When a (001) slab of monoclinic C₅H₄N₂O₅Pb (P2₁/c, no. 14) (outermost layer H (out of CHON), subsurface CON (out of CHON), C₃O, CO₂N, H, PbH₂O, PbH₂O, H, CO₂N, C₃O, CHON, CHON and C₃O, from the bulk band edges) is calculated with HSE, the electron affinity is 3.02 eV.
When a (110) slab of tetragonal Ba₂TiGe₂O₈ (P4bm, no. 100) (outermost layer a half layer of O, subsurface Ti₂O₂, from the bulk band edges) is calculated with r²SCAN, the ionization potential is 7.82 eV.
When CoMn2O6 (P-31m) is calculated with r2SCAN+U+rVV10, the exfoliation energy is 21.0 meV/Å², the exfoliation energy is 49 meV/atom, the exfoliation energy from a better stacking is 21.9 meV/Å² and the layer ionisation energy is 8.83 eV.
We ran r2SCAN+rVV10 with HSE06 band edges on Tl_S in tetragonal LiTlS (P4/nmm, no. 129) (remark: further charges may be stable) and found that its unpaired electrons (charge +3) is 0.00, its unpaired electrons (charge +2) is 1 and its unpaired electrons (charge +1) is 0.00.
We ran r2SCAN with HSE06 band edges on Vac_In in orthorhombic In₂TiO₅ (Pnma, no. 62) (site 4c at 0.1 0.25 0.08) (remark: further charges may be stable) and found that its transition level above valence band (-1/-3) is 1.82 eV and its transition level below conduction band (-1/-3) is 1.88 eV.
We ran r2SCAN with HSE06 band edges on Alᵢ in tetragonal AlN (P4₂/mnm, no. 136) (in the growth that favours it most) and found that its formation energy with Fermi level at valence band top (charge +3) is -4.07 eV, its formation energy with Fermi level at valence band top (charge +2) is -0.32 eV, its formation energy with Fermi level at valence band top (charge +1) is 3.60 eV, its formation energy with Fermi level at valence band top (charge 0) is 8.33 eV, its formation energy with Fermi level at valence band top (charge -1) is 13.10 eV and its formation energy with Fermi level at valence band top (charge -2) is 18.79 eV.
When a (111̄) slab of monoclinic ordered GeTe₀.₈Se₀.₂ (C2/m, no. 12) (outermost layer a half layer of Ge, subsurface Te, Ge and Se, from the bulk band edges) is calculated with r2SCAN+rVV10, the electron affinity is 4.17 eV.
When Mg on Y's site in Sr2YAlTe5 (Cmc21) is calculated with HSE (remark: further charges may be stable), the transition level above valence band (+1/-1) is 0.17 eV and the transition level below conduction band (+1/-1) is 1.59 eV.
When Ho on Mo's site in 2H-MoSeS (P63mc) is calculated with HSE (remark: further charges may be stable; 4f levels left out), the transition level above valence band (0/-1) is 0.31 eV and the transition level below conduction band (0/-1) is 1.05 eV.
When Hf on Ga's site next to S on O's site in beta-Ga2O3 (C2/m) is calculated with r²SCAN (remark: Hf_Ga–S_O(+5) may not be converged; the host may rearrange around Hf_Ga–S_O(+5); S_O(+4) may not be converged; the host may rearrange around S_O(+4)), the binding energy (positive if they attract) (Hf_Ga(+1) + S_O(+4) → Hf_Ga–S_O(+5)) is -1.53 eV.
We ran DD-RSH-CAM on Fe_Sc in monoclinic CaAgScS₃ (P2₁/m, no. 11) and found that its transition level above valence band (0/-1) is 0.31 eV and its transition level below conduction band (0/-1) is 1.68 eV.
We ran r²SCAN on a (110) slab of orthorhombic Cd₂BeO₃ (Cmc2₁, no. 36) (outermost layer O, subsurface Cd and, on the other side, outermost layer CdBeO, subsurface O) and found that its mean surface energy is 1.00 J/m² and its mean tensile surface stress averaged over directions is 0.8 N/m.
When a dilute Bi solute in L12 Pt3Ag (Pm-3m) is calculated with r²SCAN (remark: it replaces Ag; with a chemical potential of -0.16 eV for the replaced atom), the heat of solution from its element is -0.02 eV.
When N_O in orthorhombic Li₄GeO₄ (Cmcm, no. 63) (site 8f at 0 0.2 0.51) is calculated with r2SCAN with HSE06 band edges, the zero phonon line (hole capture at charge -1) is 3.19 eV, the relaxation energy (hole capture at charge -1) is 1.15 eV, the mean phonon energy (hole capture at charge -1) is 76 meV, the lower bound on the Huang Rhys factor (hole capture at charge -1) is 15.1, the classical barrier to nonradiative capture (hole capture at charge -1) is 0.91 eV and the emission peak if radiative (hole capture at charge -1) is 2.05 eV.
When As_Dy in cubic Dy₂O₃ (Ia3̄, no. 206) (site 8a at 0 0 0, in the growth that favours it most) is calculated with r2SCAN with HSE06 band edges, the formation energy with Fermi level at valence band top (charge +2) is -3.23 eV, the formation energy with Fermi level at valence band top (charge +1) is -0.25 eV, the formation energy with Fermi level at valence band top (charge 0) is 1.64 eV, the formation energy with Fermi level at valence band top (charge -1) is 6.40 eV and the formation energy with Fermi level at valence band top (charge -2) is 10.30 eV.
When Ni on Bi's site in Bi2O2(SO4) (C2/c) is calculated with r2SCAN with HSE06 band edges (remark: further charges may be stable), the zero phonon line (electron capture at charge 0) is 2.82 eV, the relaxation energy (electron capture at charge 0) is 1.05 eV, the mean phonon energy (electron capture at charge 0) is 59 meV, the lower bound on the Huang Rhys factor (electron capture at charge 0) is 17.9, the classical barrier to nonradiative capture (electron capture at charge 0) is 0.74 eV and the emission peak if radiative (electron capture at charge 0) is 1.76 eV.